diamond cubic Si in Fd-3m, interstitial C next to interstitial O, charge +1, spin 1/2, about Cs symmetry, nucleus: Si with 4 Si at 2.32 to 2.36 Å, 3.42 Å from the atom with the most spin, mean of 2 alike by DD-PBE0 on HSE06 geometries (remark: sensitive to the k-mesh; rough, as it's sensitive to the k-mesh; the isotropic part lacks core polarization) => ²⁹Si isotropic hf coupling (Axx + Ayy + Azz)/3 -23.1 MHz, silicon-29 dipolar hyperfine coupling constant (A∥ − A_iso)/2 -5.46 MHz
gaseous bis(diethylamino)silane (SiH2(NEt2)2), C atom (bonded to 3 H and C; one of 4 alike), isolated molecule by r²SCAN on r²SCAN+rVV10 geometries => Q_Bader of C (ground state) 0.11 e, Bader charge of C with the core hole (hole charge included) -1.06 e, max–min spread in initial-state C 1s chemical shifts among like atoms 0.06 eV
fluorinated m-ZrO2(001), 7.5 bridging F nm⁻², after an uptake of 1.9 HF nm⁻², removal of one surface atom as ZrF4(g), 1.07 nm² cell by rev-vdW-DF2//r²SCAN+rVV10 (remark: not checked against measurements; an upper bound) => removal energy at the easiest site found, with any ligands taken from the surface 4.23 eV
one Ir atom on free-standing pristine monolayer GaS by RPBE on r²SCAN+rVV10 geometries (remark: not checked against measurements; a trap on the path costs more to leave) => permeation barrier across the sheet, referenced to the landing site 0.56 eV